{"formula": "WSn2PtS8", "sg": "P2/m", "xc": "LDA (VWN)", "DOS within ~0.4 eV of EF [states/eV per atom]": 0.245}